First-principles data

surface-bound Si$_{2}$H$_{6}$ on (210)-oriented HfSi (silicon termination, axial lengths b < c < a) by r2SCAN+rVV10//rev-vdW-DF2 (remark: the same calculation in rev-vdW-DF2 missed its lab check; an adsorbate has partly split) => E$_{ads}$ (negative if bound) -2.17 eV, formation energy ΔE$_{f}$ with respect to gaseous SiH$_{4}$ and H$_{2}$ -2.05 eV